First-principles data

Q: What does DFT-r2SCAN give for the titanium–carbon complex (Ti_Hf–C_O) in monoclinic HfO₂ (P2₁/c)?
A: The binding energy (positive if they attract) (C_O(+4) + Ti_Hf(0) → C_O–Ti_Hf(+4)) is 0.73 eV, the binding energy (positive if they attract) (C_O(+2) + Ti_Hf(0) → C_O–Ti_Hf(+2)) is 1.48 eV and the binding energy (positive if they attract) (C_O(-2) + Ti_Hf(0) → C_O–Ti_Hf(-2)) is 0.68 eV.